First-principles data

amorphous HfO2 (6.7 OH per nm²) after chemisorption of Ru(C6H6)(chd) as O-Ru(C6H6)(chd·H)* at O-H* sites, with no ligand released, reaction Ru(C6H6)(chd·H)* + H2 → RuH(C6H6)(chd·H)* + H* (with that H on an atom that held the fragment), 1.19 nm² cell, gas at 10 Pa
functional: transition-state theory on HSE06-D3(BJ)//r2SCAN+rVV10
remark: not checked against measurements; a barrierless path may exist; a lower path may exist; one patch of a glass that a learned potential made; with estimated vibrations
log10 of the rate constant of the reaction from the adsorbed state in s⁻¹ (250 °C): -5.8

a-SiO2 with a surface OH coverage of 4.1 per nm², HfCl4 adsorbed on a full inhibitor layer of phenol (bound by phenol + OH* → C6H5O* + H2O; 4.1 per nm²), 1.45 nm² cell
functional: r2SCAN+rVV10
remark: not checked against measurements; one patch of a glass that a learned potential made; the slab has a lower form
molecular adsorption energy (negative if bound): -0.55 eV

bare Ru(0001) surface, tricarbonyl(trimethylenemethane)ruthenium adsorbed on a full inhibitor layer of butyl(dimethylamino)dimethylsilane (bound by SiMe2(nBu)(NMe2) → SiC8H20N* + ½ H2; 1.9 per nm²), 1.57 nm² cell
functional: rev-vdW-DF2//r2SCAN+rVV10
remark: not checked against measurements; it binds more strongly between the inhibitors
molecular adsorption energy (negative if bound): -0.20 eV

bare Ru(0001) versus chlorinated monoclinic HfO2(-111), with 2.3 terminal Cl and 6.9 bridging Cl per nm², initial uptake of tricarbonyl(trimethylenemethane)ruthenium with no inhibitor, precursor at 10 Pa
functional: transition-state theory on rev-vdW-DF2//r2SCAN+rVV10 (no better than guessing on published processes)
remark: this method missed its lab check on sticking probabilities; first steps on ideal surfaces, not a film's selectivity; this approach missed its lab check on selectivity; uptake on Ru(0001) may be too high
log10 of the uptake rate on Ru(0001) over that on chlorinated HfO2 (150 °C): 20.8
log10 of the uptake rate on Ru(0001) over that on chlorinated HfO2 (250 °C): 17.4
log10 of the uptake rate on Ru(0001) over that on chlorinated HfO2 (350 °C): 15.0

bare Cu(100) surface, reaction MoCl5 → MoCl4* + Cl* at a full inhibitor layer of butanethiol (bound by BuSH → C4H9S* + ½ H2; 5.9 per nm²), less one molecule per cell,, 1.01 nm² cell
functional: optB88-vdW//r2SCAN+rVV10
remark: not checked against measurements; an inhibitor lifts off the surface, over an unknown barrier; includes a rearrangement of the surface; the inhibitors move aside, over an unknown barrier; the reference layer relaxed to a lower form; the top may be a constrained point on the way into the layer
transition-state energy (relative to the separated reactants): 0.00 eV
shift of the transition-state energy by the inhibitor (inhibited less uninhibited surface, each at its best site): 3.01 eV

bare TiN(100), reaction [C8H17S]* + MoCl5 → Cl* + [C8H17S]MoCl4 at a full inhibitor layer of 1-octanethiol (bound by OctSH → C8H17S* + ½ H2; 5.6 per nm²), less one molecule per cell,, 1.78 nm² cell
functional: r2SCAN+rVV10
remark: not checked against measurements; the reference layer relaxed to a lower form
reaction energy (from the separated reactants to the separated products): 0.13 eV

bare W(110) surface, reaction [C4H10O3Si]H* + HfCp(NMe2)3 → [C4H10O3Si]Hf(C5H5)(NMe2)2* + HNMe2 (HfCp(NMe2)3 = (cyclopentadienyl)tris(dimethylamido)hafnium) at a full inhibitor layer of butyltrihydroxysilane (bound by Si(nBu)(OH)3 → SiC4H11O3* + ½ H2; 5.4 per nm²), less one molecule per cell,, 1.48 nm² cell
functional: rev-vdW-DF2//r2SCAN+rVV10
remark: not checked against measurements; an unconfirmed saddle; the reference layer relaxed to a lower form
transition-state energy (relative to the separated reactants): 0.98 eV
activation barrier (from the adsorbed state): 1.65 eV

β-Si3N4(0001) (surface coverage per nm²: 6.0 Cl, 6.0 NH), bis(cyclopentadienyl)ruthenium adsorbed, 1.50 nm² cell
functional: transition-state theory on rev-vdW-DF2//r2SCAN+rVV10
remark: not checked against measurements
log10 of the rate constant of molecular desorption in s⁻¹ (150 °C): 12.8

bare Mo(110) surface, reaction Mo(CO)6 → Mo(CO)5* + CO* at a full inhibitor layer of octylphosphonic acid (bound by OctPO3H2 → PC8H18O3* + ½ H2; 5.9 per nm²), 1.54 nm² cell
functional: r2SCAN+rVV10
remark: not checked against measurements; from a constrained structure, not a true saddle; the inhibitors move aside, over an unknown barrier
transition-state energy (relative to the separated reactants): 13.35 eV
activation barrier (from the adsorbed state): 13.73 eV
shift of the transition-state energy by the inhibitor (inhibited less uninhibited surface, each at its best site): 18.67 eV

amorphous Al2O3 (7.2 OH nm⁻²) after the ligand exchange O-H* + RuCp2 → O-Ru(C5H5)* + CpH, reaction Ru(C5H5)* + H2 → RuH(C5H5)* + H* (with that H on an atom that held the fragment), 1.11 nm² cell, gas at 10 Pa
functional: transition-state theory on r2SCAN+rVV10
remark: not checked against measurements; one patch of a glass that a learned potential made; the slab has a lower form
log10 of the reverse rate constant in s⁻¹ (250 °C): 7.8

θ-TaN(0001), with a full layer of NH in the places of the next N versus methylated amorphous SiO2 (a model of SiOCH), with 2.8 Si-CH3 and 1.4 OH per nm², initial uptake of bis(ethylcyclopentadienyl)ruthenium with no inhibitor, precursor at 10 Pa
functional: transition-state theory on r2SCAN+rVV10 (no better than guessing on published processes)
remark: this method missed its lab check on sticking probabilities; first steps on ideal surfaces, not a film's selectivity; one patch of a glass that a learned potential made; the slab may have a lower form; this approach missed its lab check on selectivity; uptake on SiOCH may be too high
log10 of the uptake rate on NH-covered TaN over that on SiOCH (250 °C): -8.3
log10 of the uptake rate on NH-covered TaN over that on SiOCH (350 °C): -7.6

O-MoO2Br* product of O-H* + MoO2Br2 → O-MoO2Br* + HBr on hydroxylated monoclinic ZrO2(-111) with 4.5 bridging OH/nm², reaction MoO2Br* + H2 → MoHO2* + HBr, 1.33 nm² cell, gas at 10 Pa
functional: transition-state theory on r2SCAN+rVV10
remark: not checked against measurements; the adsorbed and transition states count from slightly different forms of the surface; the reference surface relaxed to a lower form
log10 of the net rate per site in s⁻¹, ignoring competing reactions (150 °C): -15.4
log10 of the net rate per site in s⁻¹, ignoring competing reactions (250 °C): -11.9
log10 of the net rate per site in s⁻¹, ignoring competing reactions (350 °C): -9.6
log10 of the net rate per site in s⁻¹, ignoring competing reactions (450 °C): -7.9

bare cubic TaN(100), distorted, reaction MoO2Cl2 → MoO2Cl* + Cl* at a full inhibitor layer of aniline (bound by aniline → C6H6N* + ½ H2; 3.9 per nm²), less one molecule per cell,, 1.54 nm² cell, gas at 10 Pa
functional: transition-state theory on optB88-vdW//r2SCAN+rVV10
remark: not checked against measurements; from a constrained structure, not a true saddle; its electronic state is in doubt; the ideal slab's distortion is peculiar to this cell; with estimated vibrations
Arrhenius activation energy of the reaction from the adsorbed state (400 °C): 0.72 eV
log10 of the rate constant of the reaction from the adsorbed state in s⁻¹ (400 °C): 7.8
log10 of the reverse rate constant in s⁻¹ (400 °C): 2.1
log10 of the reaction probability per collision (400 °C): 0.0